Calculated properties

formula & case & functional & remark & result \\
\hline
the aqueous cleavage of the Si-H bond of Si(GeH3)3-H (a cluster model of SiGe) by HF2⁻ & 3 further explicit waters, etchant at 1 mol/L, associative path & ωB97M-V/SMD//B3LYP-D4 & this method missed its lab check & Gibbs free energy of association of the separated reactants into the reactant complex at 25 °C 28.4 kJ mol⁻¹; relative Gibbs free energy of TS1 (Si-F bond forming and 2 H transfers, 25 °C, separated reactants set to zero) 71.0 kJ mol⁻¹; Gibbs free energy of the intermediate (adduct) relative to the separated reactants at 25 °C 59.7 kJ mol⁻¹; ΔG‡ of TS2 (Si–H scission with H transfer, 25 °C) measured from the separated reactants 89.8 kJ mol⁻¹; ΔG of the product complex vs. separated reactants (25 °C) -37.4 kJ mol⁻¹ \\
Co(0001) with an adatom & reaction CoCl2* + TMEDA(g) → CoCl2(TMEDA)* (TMEDA = tetramethylethylenediamine) at the added Co atom (originally bonded to 3 Co), 1.31 nm² cell & RPBE//r²SCAN+rVV10 & not checked against measurements; a ligand lies nearer to the terrace than to the adatom; a state may be metastable & energy of reaction for ligand uptake -0.37 eV \\
intermediate in the aqueous cleavage of the Y-O bond of YF2(H2O)-OY(OH)2(H2O) (a cluster model of Y2O3) by H2O2 (keeping its O-O bond) & 3 further explicit waters, etchant at 1 mol/L, a path on which the metal first binds the new group; at this point: with the bond whole and a new group other than water on the metal & B3LYP-D4/C-PCM & - & r(Y–O_leaving) 2.246 angstrom \\
otherwise H-passivated Si(110) surface & reaction Cl* + H* → HCl(g) (recombinative desorption) at two bonded surface atoms (Si-Cl and Si-H), A = 1.25 nm² per surface cell & transition-state theory on rev-vdW-DF2//r²SCAN+rVV10 & r2SCAN+rVV10 missed its lab check on barriers; the products lie above the transition state & log10[k(400 °C)/s⁻¹] -5.3; log10[k(600 °C)/s⁻¹] -0.9; log10[k(800 °C)/s⁻¹] 1.9; log10[k(1000 °C)/s⁻¹] 3.8 \\